Simulation summary

QSGW predicts that La2S3 (P21/m) has a median energy of the optical transitions of 6.729 eV. hybrid DFT (HSE06) predicts that MgCdZnHgSe4 (Pmm2) (1 + 1 superlattice) has a theoretical band gap of 1.5 eV. hybrid DFT (HSE06) predicts that Ag2GeSTe2 (Cmc2_1) has a volume of 28 Å³/atom. PET-OMAD-S (machine-learned potential) predicts that TaNbB4 (P6/mmm) (1 + 1 superlattice) has a bulk modulus of 264 GPa.